Calculated properties

Ag3PS3 in P21/c by r2SCAN => hole mass (at 4° from the normal to the bc plane) 1.3 m_e, hole mass (at 4° from c) 2.7 m_e, hole mass (along b) 5.2 m_e
CdIn₂F₈ in C2/m by HSE06 => calculated band gap 5.59 eV
C11H15NO5 in P-1 by r2SCAN+rVV10 => mean Bader basin volume (C) 8.1 Å³, mean Bader basin volume (H) 6.5 Å³, mean Bader basin volume (O) 15.0 Å³, mean Bader basin volume (N) 10.8 Å³
Ba₂Au₂Al in C2/m by r2SCAN => volume 30.6 Å³/atom
Ca₄Au₃Ge in I4/mmm by r2SCAN => interband ε2 (3 eV) 4.9, interband ε2 (5 eV) 4.6
RhBO₃ in R3̄c by r2SCAN => mean Bader basin volume (Rh) 11.5 Å³, mean Bader basin volume (B) 1.5 Å³, mean Bader basin volume (O) 10.7 Å³
Rb₂PdICl₃ in Amm2 by r2SCAN+rVV10 => hole mass (along a) 0.74 m_e
ScNi₂Al₃ in P6/mmm by r2SCAN => interband ε2 (0.5 eV) 93, interband ε2 (0.75 eV) 53, interband ε2 (1 eV) 34, interband ε2 (1.25 eV) 20, interband ε2 (1.5 eV) 13, interband ε2 (2 eV) 13